Computed values

| Formula | System | Theory | Remark | Result |
|---|---|---|---|---|
| Ir atom dissolved interstitially in amorphous MgAl2O4 | charge -1, mean over cells' lowest sites | DFT-r2SCAN | this method missed its lab check; a learned potential made the glass | nearest-neighbor distance of Ir 2.08 Å |
| WO3(001) (monoclinic phase, bare surface) | etch step *OH + *OH → *O + H2O(g) (H2O forming from OH and a neighbouring OH; once the site has reacted with 2 HF), 1.08 nm² cell | rev-vdW-DF2//r2SCAN+rVV10 | not checked against measurements; the initial surface may have a lower form | activation energy 0.82 eV; reverse barrier from the adsorbed products 1.13 eV |